Calculated properties

InGa3AlN5 (Cm, monoclinic), +3% [100] uniaxial strain by SevenNet-l3i5+D3(BJ) (machine-learned potential) => energy difference ΔE with respect to the unstrained lattice 9.271 meV per atom, stress along the uniaxial loading direction (positive for tension) 8.245 GPa
Fe2PdPt (P3m1, trigonal) by DFT (r2SCAN) => total magnetic moment per atom 1.65 μB per atom
Cd2MgZnS2Se2 (Fmm2, orthorhombic) by DFT-PBE => lattice parameter along the a axis 8.294 Å, unit cell dimension b 8.362 Å, unit-cell parameter c 11.78 Å, density ρ 4.364 g/cm³, mean nearest-neighbour distance 2.474 Å, minimum first-shell coordination distance d_min of Se 2.485 Å
Co2ZrSi2 (I4/mmm), +3% uniaxial strain along [001] by DFT (r2SCAN) => calculated energy band gap 0.00 eV
RhCd2 (P4/mmm, tetragonal) by WC => lowest q = 0 optical phonon frequency ν_opt (minus sign if imaginary) 82.02 1/cm
Sn3Si7 (I-4m2, tetragonal), +0.75% [001] uniaxial strain by DFT (r2SCAN) => calculated energy band gap 0.00 eV
Al2PSb (R3m, rhombohedral) by GW (G₀W₀@PBE) => calculated smallest direct gap 1.100 eV
Zr2TiNiSi4 (Pm, monoclinic) by DFT (LDA) => electronic DOS in a window of about ±0.2 eV centered on the Fermi energy 0.511 states/eV per atom
Y2O3 (P-3m1, trigonal), at the lattice parameters of La2O3 by DFT-PBE => calculated smallest direct gap 3.361 eV [measured: unstrained Y2O3 (Ia-3): band gap 5.5 eV]
α-SnCN2H5I3 (Amm2, orthorhombic) by PBEsol+D3(BJ) => directionally averaged hole effective mass (harmonic mean) 0.097 m₀
Pb3GeSn2 (Imm2, orthorhombic), +1.5% (010) biaxial strain by DFT (r2SCAN) => V/N 37.0 Å³ per atom
FeCo2Ni (C2/m, monoclinic) by EAM (force field) (remark: without LO-TO splitting) => highest Γ-point phonon frequency 308 1/cm